Simulation summary

| Crystal | Space group | Functional | Remark | Median optical excitation energy [eV] |
|---|---|---|---|---|
| Pb₂HfZrO₆ | R-3 | ωB97X | doubtful: the step to a band edge, which was taken from another method's bands, may not hold here | 12.52 |